Calculated properties

transition state for O diffusion into Ta(110), O coverage 1.6 atoms/nm², between the most stable surface site and the most stable subsurface site up to 2.15 Å deep; rev-vdW-DF2; maximum relaxation distance of any host atom: 0.54 angstrom; host-lattice distortion energy E_dist: 1.01 eV
atomic H on the Al-terminated Al3Ti(110) surface, 1.4 H atoms/nm², most stable site; rev-vdW-DF2; maximum relaxation distance of any host atom: 0.13 angstrom; host-lattice distortion energy E_dist: 0.11 eV
P adatom on the Al-terminated RuAl(100) surface, P at its most stable site, 1.4 atoms/nm²; rev-vdW-DF2; maximum relaxation distance of any host atom: 0.09 angstrom; host-lattice distortion energy E_dist: 0.16 eV
subsurface interstitial H under the ferromagnetic Ni(111) surface, H: 2.1 at./nm², strongest-binding site ≤ 2.15 Å deep; rev-vdW-DF2; maximum relaxation distance of any host atom: 0.07 angstrom; host-lattice distortion energy E_dist: 0.08 eV
F* on W(110), F at its most stable site, 1.8 atoms/nm²; rev-vdW-DF2; maximum relaxation distance of any host atom: 0.06 angstrom; host-lattice distortion energy E_dist: 0.09 eV
interstitial O atom in the subsurface layers of the Al/Ni-terminated NiAl(110) slab, weakest-bound O at 5.7 atoms/nm² (4/cell), most stable site at 2.15–4.3 Å depth, others still adsorbed; rev-vdW-DF2; Δr_max of the host atoms (due to all O in the cell): 0.61 angstrom; elastic energy stored in the cell's host lattice by all its oxygen atoms: 2.10 eV
H* on Ir(111), H at its most stable site, 1.7 atoms/nm²; rev-vdW-DF2; maximum relaxation distance of any host atom: 0.08 angstrom; host-lattice distortion energy E_dist: 0.04 eV
transition state for N diffusion into Ru(10-10), N coverage 1.4 atoms/nm², between the most stable surface site and the most stable subsurface site up to 2.15 Å deep; rev-vdW-DF2; maximum relaxation distance of any host atom: 0.94 angstrom; host-lattice distortion energy E_dist: 1.91 eV